Computed values

Sc₂SbTe (space group P6̄m2) | PET-MAD-S 1.6 (machine-learned potential) | ΔEf: -1.28 eV/atom
TiSi₅C₆ (space group P3m1) | r2SCAN+SOC | ΔEf: -0.30 eV/atom
Ba₃Mg₂ZnCu₆ intermetallic (space group C2/m) | DFT-LDA | ΔEf: 0.00 eV/atom
GaAsS₃Se (space group P1) | r2SCAN+D3(BJ) (remark: doubtful: it includes the strain energy of another functional's geometry) | ΔEf: -0.38 eV/atom
Ge₅SiC₂ (space group R3m) | r2SCAN meta-GGA | ΔEf: 0.50 eV/atom
TiW (space group Fd-3m) | r2SCAN+SOC | ΔEf: -0.01 eV/atom
rubidium lithium magnesium chloride RbLiMgCl₄ (space group I4mm) | DFT (PBEsol) | ΔEf: -1.81 eV/atom
Zn₂Sn₂S₃Se (space group R3m) | PET-OMAD-S (machine-learned potential) | ΔEf: -0.46 eV/atom
LaRu₂Si₂N (space group I4/mmm) | r2SCAN+SOC | ΔEf: -1.03 eV/atom
SrPt₃Tl₂ intermetallic (space group P6/mmm) | HSE06 hybrid DFT | ΔEf: -0.49 eV/atom
YRhNi (space group Imma) | r2SCAN meta-GGA | ΔEf: -0.61 eV/atom
Hf₂IrCo₃ intermetallic (space group R3̄m) | PET-OMat-S (machine-learned potential) | ΔEf: -0.52 eV/atom